Q: What does DD-PBE0 on HSE06 geometries give for the complex formed by C incorporated on the Al sublattice and Y incorporated on the Al sublattice in α-aluminium oxide (R-3c) (charge 0, spin 1/2, about C1 symmetry, nucleus: O with 4 Al at 1.84 to 1.97 Å, 2.54 Å from the atom with the most spin)?
A: The isotropic hyperfine interaction with the oxygen-17 nucleus is -6.45 MHz, the ¹⁷O anisotropic HFCC A_aniso (A∥ = A_iso + 2A_aniso) is -2.84 MHz, the ¹⁷O CQ is 2.83 MHz and the ∫(ρ↑ − ρ↓) dV over the atom's Voronoi cell is 0.017 electrons.

Task: estimate the r2SCAN on HSE06 geometries result for La on Hf's site next to Ta on Hf's site in HfZrO4 (Pc) (polar orthorhombic phase, Hf and Zr in alternate (001) planes, charge -1, spin 1/2, about C1 symmetry, nucleus: O with 1 Ta at 2.14 Å, 2 Zr at 2.15 to 2.26 Å and 1 Hf at 2.26 Å, 2.14 Å from the atom with the most spin) (remark: in a test radical the isotropic part was over 25% off the all-electron value).
Answer: isotropic hyperfine interaction with the oxygen-17 nucleus -2.25 MHz and ¹⁷O anisotropic HFCC A_aniso (A∥ = A_iso + 2A_aniso) -3.67 MHz

Task: estimate the PBEsol on HSE06 geometries result for the complex formed by Li incorporated on the Mg sublattice and an O vacancy in periclase (magnesium monoxide) (charge 0, spin 1/2, about C4v symmetry, nucleus: O with 6 Mg at 2.09 to 2.13 Å, 3.67 Å from the atom with the most spin, mean of 4 alike).
Answer: isotropic hyperfine interaction with the oxygen-17 nucleus -15.9 MHz, ¹⁷O anisotropic HFCC A_aniso (A∥ = A_iso + 2A_aniso) -2.68 MHz, ¹⁷O CQ -0.56 MHz and ∫(ρ↑ − ρ↓) dV over the atom's Voronoi cell 0.019 electrons

Task: estimate the r2SCAN on HSE06 geometries result for Co incorporated on the Zr sublattice in monoclinic zirconium oxide (P21/c) (charge -2, spin 3/2, about C1 symmetry, nucleus: O with 2 Zr at 1.99 to 2.07 Å and 1 Co at 2.10 Å, 2.1 Å from the atom with the most spin) (remark: in a test radical the isotropic part was over 25% off the all-electron value).
Answer: isotropic hyperfine interaction with the oxygen-17 nucleus -13.9 MHz and ¹⁷O anisotropic HFCC A_aniso (A∥ = A_iso + 2A_aniso) -2.54 MHz

Q: What does PBEsol on HSE06 geometries give for the complex formed by Sr incorporated on the Hf sublattice and Ti incorporated on the Hf sublattice in monoclinic hafnium dioxide (P21/c) (charge -1, spin 1/2, about C1 symmetry, nucleus: O with 1 O at 2.12 Å and 3 Hf at 2.13 to 2.20 Å, with the most spin) (remark: this charge is never the stable one)?
A: The isotropic hyperfine interaction with the oxygen-17 nucleus is -48.4 MHz, the ¹⁷O anisotropic HFCC A_aniso (A∥ = A_iso + 2A_aniso) is -80.3 MHz, the ¹⁷O CQ is -6.99 MHz and the ∫(ρ↑ − ρ↓) dV over the atom's Voronoi cell is 0.505 electrons.

Task: estimate the DD-PBE0 on HSE06 geometries result for an oxygen–yttrium divacancy in cubic yttrium(III) oxide (charge -2, spin 1/2, on the Y site with 6 O at a mean 2.28 Å, about C1 symmetry, nucleus: O with 4 Y at 2.25 to 2.35 Å, 2.35 Å from the atom with the most spin).
Answer: isotropic hyperfine interaction with the oxygen-17 nucleus -11.6 MHz, ¹⁷O anisotropic HFCC A_aniso (A∥ = A_iso + 2A_aniso) -2.62 MHz, ¹⁷O CQ 0.50 MHz and ∫(ρ↑ − ρ↓) dV over the atom's Voronoi cell 0.044 electrons

Q: What does HSE06 give for Mg on Si's site next to interstitial Na in alpha-quartz SiO2 (P3221) (charge 0, spin 1/2, about C1 symmetry, nucleus: O with 1 Si at 1.64 Å, 1 Mg at 1.97 Å and 1 Na at 2.46 Å, with the most spin)?
A: The isotropic hyperfine interaction with the oxygen-17 nucleus is -57.3 MHz, the ¹⁷O anisotropic HFCC A_aniso (A∥ = A_iso + 2A_aniso) is -83.4 MHz, the ¹⁷O CQ is -8.01 MHz, the nuclear quadrupole coupling asymmetry η is 0.67, the ∫(ρ↑ − ρ↓) dV over the atom's Voronoi cell is 0.523 electrons and the s-projected spin magnetization within the atom's PAW sphere is 0.011 electrons.

Q: What does r2SCAN on HSE06 geometries give for vanadium incorporated on the Ti sublattice in antiferrodistortive strontium titanium oxide (charge -1, spin 1, about C1 symmetry, nucleus: O with 1 Ti at 1.92 Å, 1 V at 1.97 Å and 3 Sr at 2.66 to 2.84 Å, 1.97 Å from the atom with the most spin) (remark: some of the distortion may be the host's own; in a test radical the isotropic part was over 25% off the all-electron value)?
A: The isotropic hyperfine interaction with the oxygen-17 nucleus is 2.62 MHz and the ¹⁷O anisotropic HFCC A_aniso (A∥ = A_iso + 2A_aniso) is -1.26 MHz.

Q: What does r2SCAN on HSE06 geometries give for the complex formed by Ag incorporated on the Zn sublattice and N incorporated on the O sublattice in wurtzite zinc monoxide (charge +3, spin 1/2, about Cs symmetry, nucleus: O with 4 Zn at 1.98 to 2.01 Å, 4.82 Å from the atom with the most spin) (remark: in a test radical the isotropic part was over 25% off the all-electron value)?
A: The isotropic hyperfine interaction with the oxygen-17 nucleus is 3.98 MHz and the ¹⁷O anisotropic HFCC A_aniso (A∥ = A_iso + 2A_aniso) is 1.42 MHz.

Task: estimate the PBEsol on HSE06 geometries result for P incorporated on the Si sublattice in zirconium(IV) silicate (I41/amd) (charge 0, spin 1/2, about Cs symmetry, nucleus: O with 1 Si at 1.61 Å and 2 Zr at 2.19 to 2.21 Å, 2.21 Å from the atom with the most spin, mean of 2 alike) (remark: this charge is never the stable one; not a gapped ground state in this method).
Answer: isotropic hyperfine interaction with the oxygen-17 nucleus 4.93 MHz, ¹⁷O anisotropic HFCC A_aniso (A∥ = A_iso + 2A_aniso) -0.85 MHz and ∫(ρ↑ − ρ↓) dV over the atom's Voronoi cell 0.025 electrons

Q: What does PBEsol on HSE06 geometries give for Co incorporated on the Ge sublattice in rutile germanium oxide (P42/mnm) (charge 0, spin 1/2, about D2h symmetry, nucleus: O with 3 Ge at 1.88 to 1.91 Å, 3.92 Å from the atom with the most spin, mean of 8 alike)?
A: The isotropic hyperfine interaction with the oxygen-17 nucleus is -0.16 MHz, the ¹⁷O anisotropic HFCC A_aniso (A∥ = A_iso + 2A_aniso) is -0.65 MHz, the ¹⁷O CQ is 7.79 MHz and the ∫(ρ↑ − ρ↓) dV over the atom's Voronoi cell is 0.003 electrons.

Q: What does r2SCAN on HSE06 geometries give for F on O's site next to Mg on Ti's site in rutile TiO2 (P42/mnm) (charge 0, spin 1/2, about C1 symmetry, nucleus: O with 3 Ti at 1.93 to 2.06 Å, 2.69 Å from the atom with the most spin, mean of 2 alike) (remark: this charge is never the stable one; in a test radical the isotropic part was over 25% off the all-electron value)?
A: The isotropic hyperfine interaction with the oxygen-17 nucleus is -10.4 MHz and the ¹⁷O anisotropic HFCC A_aniso (A∥ = A_iso + 2A_aniso) is -7.91 MHz.

Task: estimate the PBEsol on HSE06 geometries result for the complex formed by Ge incorporated on the La sublattice and N incorporated on the O sublattice in hexagonal lanthanum(III) oxide (charge +3, spin 1/2, on the O site with 4 La at a mean 2.39 Å, about C1 symmetry, nucleus: O with 1 N at 1.35 Å and 5 La at 2.76 to 3.17 Å, 1.35 Å from the atom with the most spin).
Answer: isotropic hyperfine interaction with the oxygen-17 nucleus -12.9 MHz, ¹⁷O anisotropic HFCC A_aniso (A∥ = A_iso + 2A_aniso) -49.0 MHz, ¹⁷O CQ -10.4 MHz and ∫(ρ↑ − ρ↓) dV over the atom's Voronoi cell 0.299 electrons